{"compound": "lanthanum nickel arsenide (LaNiAs2)", "space_group": "I-4m2", "method": "r2SCAN", "position of the reflectivity dip [nm]": 430, "reflectance at the dip minimum [%]": 37}
{"compound": "Zr6NiPb2 intermetallic", "space_group": "P-62m", "method": "r2SCAN", "position of the reflectivity dip [nm]": 420, "reflectance at the dip minimum [%]": 43}
{"compound": "calcium nickel copper arsenide (Ca2Ni3CuAs4)", "space_group": "P-4m2", "method": "r2SCAN", "position of the reflectivity dip [nm]": 490, "reflectance at the dip minimum [%]": 23}
{"compound": "Th6Mn23-type Yb6Fe23", "space_group": "Fm-3m", "method": "r2SCAN", "position of the reflectivity dip [nm]": 560, "reflectance at the dip minimum [%]": 52}